Simulation summary

| compound | symmetry | case | lab value | functional | remark | result |
|---|---|---|---|---|---|---|
| Bi2SeTe2 | R3m, no. 160 | - | - | DFT-LDA | - | elastic constant C33 57.96 GPa; elastic constant C44 37.74 GPa; Poisson's ratio (Hill average) 0.251 |
| Au5Sn | R32 | - | formation enthalpy = -34.8 kJ/mol, or -0.0601 eV/atom (ζ′, hcp) | DFT (PBEsol) | - | formation energy -0.06 eV/atom |
| MoReS2Se2 | Pm, no. 6 | -2.4% biaxial strain in the (001) plane | - | PBE+D3(BJ) | - | volume 17.8 Å³/atom |
| InGa3N4 | Pm, no. 6 | - | - | SCAN | - | electron effective mass 0.13 m_e |
| CuGaSSe | Cc, no. 9 | - | - | DFT (PBEsol) | - | volume 19.8 Å³/atom |
| SnC | P3m1 | - | - | DFT (PBE) | - | volume 16.9 Å³/atom |
| KScSn2O6 | Pmm2, no. 25 | - | - | DFT (PBE) | doubtful | hole mass (harmonic mean over directions) 3.106 m_e |
| Ta2O5 | Pmmn, no. 59 | +2.25% biaxial strain in the (001) plane, other dimensions held | - | DFT-LDA | doubtful: it includes the strain energy of another functional's geometry | energy relative to the unstrained cell 33.45 meV/atom |
| Al2PAs | R3m, no. 160 | -0.75% uniaxial strain along [11-20] | - | DFT (PBE) | - | energy relative to the unstrained cell 0.464 meV/atom; uniaxial stress, positive in tension -0.870 GPa |
| MnP-type FeP | Pnma, no. 62 | - | - | rev-vdW-DF2 | - | magnetic moment 0.00 μB/atom |
| Ca2Cd6SiGe | P4mm, no. 99 | -0.8% uniaxial strain along [001] | - | DFT (PBEsol) | - | mean transverse strain 0.294 % |
| Ta3Nb5C8 | P3m1, no. 156 | - | - | DFT (PBE) | - | density of states within about 0.4 eV of the Fermi level 0.745 states/eV per atom |
| AuSb3 | P4/mmm, no. 123 | - | - | DFT (PBEsol) | doubtful | density of states within about 0.2 eV of the Fermi level 0.468 states/eV per atom; mean Fermi velocity 10.23 10⁵ m/s |
| LaGaO3 | Imma | +1.5% biaxial strain in the (010) plane, other dimensions held | - | DFT (PBEsol) | - | energy relative to the unstrained cell 6.757 meV/atom; mean in-plane stress, positive in tension 5.976 GPa |
| ScInN2 | P4/mmm | - | - | rSCAN | doubtful | hole mass (harmonic mean over directions) 0.526 m_e |
| B2NP | R3m, no. 160 | +0.75% biaxial strain in the (0001) plane | - | PET-OMAD-S (machine-learned potential) | without LO-TO splitting | highest zone-center phonon 992 cm-1 |